{"compound": "InB3N4", "space_group": "P-43m, #215", "method": "GFN1-xTB (tight binding)", "conduction-band effective mass [m_e]": 0.65}
{"compound": "LiMg3Ge8", "space_group": "R-3m, #166", "method": "PBEsol", "frequency of the lowest Γ-point optical mode (negative values denote imaginary frequencies) [cm-1]": 72.36}
{"compound": "Sr4PtPd", "space_group": "C2/m", "method": "PET-OMat-S (machine-learned potential)", "ΔE_f [eV per atom]": -0.51}
{"compound": "Fr4ZnAsP", "space_group": "R3m, #160", "method": "optB86b-vdW", "volume per atom [Å³/atom]": 44.8}
{"compound": "W2MoPd", "space_group": "P4/mmm", "method": "PBEsol", "near-Fermi-level density of states (DOS, window half-width ≈ 0.2 eV) [states/eV per atom]": 0.893, "average Fermi velocity [10⁵ m/s]": 3.835, "isotropically averaged Drude plasma energy [eV]": 5.556, "ħω_p,ab [eV]": 5.340, "ω_p ∥ c [eV]": 5.965, "(ρλ)_avg over directions [10⁻¹⁶ Ω m²]": 8.158}
{"compound": "fluorite-type PbO2", "method": "r2SCAN", "near-Fermi-level density of states (DOS, window half-width ≈ 0.2 eV) [states/eV per atom]": 0.244, "average Fermi velocity [10⁵ m/s]": 2.128, "relative energy E_rel (reference: Pnnm structure) [meV per atom]": 119.9}
{"compound": "NaScAg2Cl6", "space_group": "R3", "system": "+1.5% biaxial strain in the (0001) plane, other dimensions held", "method": "PBEsol", "frequency of the lowest Γ-point optical mode (negative values denote imaginary frequencies) [cm-1]": 32.84, "average ε_∞": 3.814, "isotropically averaged refractive index n(λ → ∞)": 1.953, "n_e − n_o": -0.042}
{"compound": "Ti3Mo3C4N2", "space_group": "P4mm, #99", "system": "lattice fixed to that of Ti3Ta3C4N2", "method": "HSE06", "calculated band gap E_g [eV]": 0.00}